## the gas-phase reaction BiMe2(SiH3) → BiMe2 + SiH3
PBE0-D3(BJ) results
Bi-Si distance to the leaving ligand in the reactant: 2.654 Å
total Wiberg-Mayer bond order to the leaving ligand: 0.99
relaxed force constant of the bond that breaks: 124 N/m
Bader charge on the leaving ligand in the reactant: -0.06 e
electronic dissociation energy to unrelaxed fragments: 236 kJ/mol